Crystal & Case & Method & Remark & Shortest bond from adsorbate Al to surface As [Å] & Shortest bond from adsorbate C to surface Ga [Å] & Largest change in Al-C bond length on adsorption [Å] \\
\hline
AlEt3 adsorbed on bare GaAs(110) & 0.74 intact molecules per nm² & r2SCAN+rVV10 & partly dissociated, with a bond stretched by over 18% & 2.52 & 2.07 & 0.358 \\